Computed values

H in Rh with 10 ppm Ir at 135 °C and +1 GPa; PBE with harmonic transition-state theory and trapping (remark: positive pressure is hydrostatic tension); log10 D_eff (D_eff in m²/s) -12.20